Computed values

Within PET-MAD-S 1.6 (machine-learned potential), Ga$_{2}$AlN$_{2}$P in Imm2, no. 44 (remark: without LO-TO splitting) is found to have a highest optical phonon frequency at Γ of 665 1/cm. Within DFT-PBEsol, V$_{2}$Pd$_{5}$ in C2/c, no. 15 (remark: without LO-TO splitting) is found to have a highest optical phonon frequency at Γ of 239 1/cm. Within DFT-PBEsol, V3CrMn in Cmcm (remark: without LO-TO splitting) is found to have a highest optical phonon frequency at Γ of 336 1/cm. Within PET-MAD-S 1.6+D3(BJ) (machine-learned potential), Ag$_{2}$HgGeSSe$_{3}$ in Cm, no. 8 (remark: without LO-TO splitting) is found to have a highest optical phonon frequency at Γ of 350 1/cm.